the reaction Cu(acac)2* + O* → Cu(acac)* + CH3C(O)2CHC(CH3)O* on Cu(111), acac: acetylacetonate by r2SCAN+rVV10//rev-vdW-DF2 (remark: the same calculation in rev-vdW-DF2 missed its lab check; the saddle is only one stage's, and another may be higher; DFT didn't follow the whole path) -> activation barrier from the separately adsorbed reactants 0.74 eV
reactant complex of the gas-phase abstraction WH2Cp2 + CH3 → WHCp2 + CH4, doublet spin state by ωB97M-V//ωB97X-D3(BJ) (remark: not checked against measurements; strong spin-orbit coupling is left out) -> enthalpy at 298 K relative to the separated reactants -5.8 kJ/mol